Simulation summary

According to r²SCAN+rVV10, the (201) face of Ag2CdSiTe2S2 (C2) has a surface formation energy of 0.45 J m-2.
According to r2SCAN, zirconium sulfate (Pnma) has a total magnetic moment per atom of 0.00 Bohr magnetons per atom.
At the r2SCAN level, δ-uranium trioxide shows a formation energy of -3.22 eV/atom. When it is measured, the formation enthalpy is -290 kcal/mol (δ, 298 K, solution calorimetry).
At the the study of adsorption in HSE06 (starting from r²SCAN's structures) level, the (110) surface of Ag2MgSiS4 (I-42m) (slab: large) shows a hybrid-DFT (HSE06) adsorption energy for *H of 1.13 eV.
At the r2SCAN level, Ca4Ti3SnSi4O20 (P-1) shows a crystallographic density D_x of 3.79 g/cm3, an energy above the lowest-energy combination of other phases of 1 meV/atom and a cohesive energy of 6.34 eV/atom.
According to RPBE, the (123) face of Cu5Au6 (Immm) has a surface formation energy of 0.69 J m-2.
At the HSE06 level, lead metaniobate (C2/c) shows a computed minimum vertical gap between the valence and conduction bands of 4.00 eV.
According to r2SCAN, ScZr3C3O (Amm2) has an atomic volume of 12.7 Å³ per atom.
According to HSE06, Sr2TaN3 (C2/c) has a computed minimum vertical gap between the valence and conduction bands of 3.56 eV and a computed E_gap with SO coupling of 3.51 eV.
According to HSE06, Zn2SiSe4 (I-42m) has a computed minimum vertical gap between the valence and conduction bands of 3.21 eV, a computed E_gap with SO coupling of 3.03 eV, a crystallographic density D_x of 4.63 g/cm3 and an energy above the lowest-energy combination of other phases of 22 meV/atom.
According to r2SCAN, the (001) face of NiFeS4 (P21/c) has a surface formation energy of 0.79 J m-2.
According to r²SCAN+rVV10, ThSnTe (P4/nmm) has a formation energy of -1.16 eV/atom.
At the r²SCAN+rVV10 level, alpha-neodymium(III) sulfide shows a crystallographic density D_x of 5.41 g/cm3 and an energy above the lowest-energy combination of other phases of -67 meV/atom. In the lab, it shows a density of 5.5 g/cm³ (orthorhombic).
According to r²SCAN+rVV10, the (0001) face of Ti3NbPb2C2 (P3m1) has a surface formation energy of 1.64 J m-2.
At the r2SCAN level, the (11-21) surface of Zr6NiBi2 (P-62m) (no spin) shows a surface formation energy of 1.52 J m-2.
At the HSE06 level, ytterbium stannate (Fd-3m) shows a computed bandgap of 4.08 eV.